DFT results

r2SCAN predicts that 3C-SiC (F-43m) with O on 3.12% of the C sites (1.5×10²¹ cm⁻³) (periodic array of neutral dopants, at the undoped r2SCAN lattice, site symmetry 3m) (remark: not checked against measurements; another form is close in energy, and other methods may prefer it) has a Δ_SOC(EF − EC) for the undoped host with rigid bands at the same electron concentration n of 0.000 eV.
r2SCAN-D4//rev-vdW-DF2 predicts that solid Fe(C5H6ClO2)3 (C5H6ClO2 has SMILES CC(=O)C(Cl)=C(C)[O-]) (2 formula units per primitive cell of the C2/c molecular crystal) (remark: the same calculation in rev-vdW-DF2 missed its lab check on differences between like compounds) has an electronic energy change on sublimation (no vibrational terms) of 140.5 kJ/mol, a ΔH_sub(298 K) estimated as ΔE_static − 2RT of 135.6 kJ/mol and a D4 London dispersion contribution to the sublimation energy (no vibrations) of 88.4 kJ/mol.